DFT results

NaNCO [R-3]; rev-vdW-DF2 (remark: doubtful); directionally averaged hole effective mass (harmonic mean): 7.914 mₑ
ordered CsAl0.5Ga0.5C2O6 [P-1]; RS-DDH; theoretical Eg: 8.0 eV
MnGaNO [Pca2_1], at the lattice parameters of ZnGaNO; AK13; maximum local spin moment: 4.509 μB; 50th-percentile optical transition energy: 8.227 eV
C20H10N4S2 [P-1], at 3 GPa; HSE06+D3(BJ); theoretical Eg: 1.0 eV
intermetallic ZnLi7 [Fm-3m]; BEEF-vdW; ΔEf: -0.1 eV/atom
intermetallic Cd3In2Al [Cmmm], -3.6% biaxial strain in (001), no Poisson relaxation; PET-MAD-S 1.6 (machine-learned potential); energy relative to the unstrained structure: 18.42 meV/atom; mean in-plane stress (negative in compression): -3.959 GPa
intermetallic Hf5WZn2 [I4/mmm]; r2SCAN+SOC; volume: 19 Å^3/atom
NaLaZr2O6 (sodium lanthanum zirconium oxide) [Pmn2_1]; N12 (remark: doubtful: it includes the strain energy of another functional's geometry); ΔEf: -3.2 eV/atom
BC8 Si, +3.6% [001] uniaxial strain; LDA; energy relative to the unstrained structure: 12.04 meV/atom; σ_uniaxial (tensile > 0): 5.962 GPa
ordered GaTe0.125Se0.5S0.375 [P3m1], -1.6% equibiaxial strain in (0001); HSE06+D3; theoretical minimum vertical band gap: 1.095 eV
Mg2Cd3InCu2 [C222]; r2SCAN; DOS within ~0.2 eV of EF: 0.296 states/eV per atom
SrMg2Ti2O7 (strontium magnesium titanium oxide) [Cm], Cm ordering, 50% unlike pairs; r2SCAN; volume: 11 Å^3/atom
Sc4In2GaN7 (scandium indium gallium nitride) [I4mm], +1.6% [001] uniaxial strain; r2SCAN; average transverse strain: -0.431 %
Ca3FeRuO8 (calcium iron ruthenium oxide) [R3m]; HSE06; maximum local spin moment: 3.531 μB
Ti4AuAsO2 [P-6m2]; revTPSS; theoretical Eg: 0.0 eV
intermetallic Fe3Al4 [I4/mmm]; LDA; DOS within ~0.2 eV of EF: 0.487 states/eV per atom; electron spin polarization in an energy window around EF: 29.18 %; maximum local spin moment: 1.849 μB